Calculated properties

The (001) surface of TaCu in P4/nmm (15.1 Å film) was studied in vdW-DF3-opt1, where its workfunction equals 5.3 eV.
the Zr$_{2}$PdGe$_{2}$ (1 0 0) surface in P4/mbm (6.6 Å slab) was studied in DFT (r2SCAN), where its workfunction equals 3.5 eV.